First-principles data

Within r2SCAN ΔSCF on r2SCAN+rVV10 geometries, a surface Ru atom (bonded to H and 9 Ru, and to Si of the adsorbate; 0.1 Å above the adsorbate-free surface's top heavy atom; one of 2 alike) beside reacted SiH2(NEt2)2 (split into C8H20N2Si (on Ru) and 2 × H (on Ru)) on bare (0001)-oriented ruthenium surface (at a coverage of 0.63/nm²) (remark: its lab check passed, but had no case like this; other products may be lower) is found to have a Ru 3d5/2 BE (vs. E_F, one-point calibration to experiment) of 279.61 eV, a Ru 3d5/2 binding energy shift relative to the substrate peak of -0.39 eV, an initial-state contribution to the Ru 3d5/2 core-level shift relative to the substrate peak of -0.40 eV and a final-state (screening) contribution to the Ru 3d5/2 binding energy shift from the substrate line of 0.01 eV.